rhombohedral Hf2MnFe3 [R-3m], (01-12) face, half a plane of MnFe termination above Hf by r2SCAN → shift of the outer Fe atoms toward the vacuum, relative to the slab midplane -0.20 angstrom, shift of the outer Mn atoms toward the vacuum, relative to the slab midplane -0.01 angstrom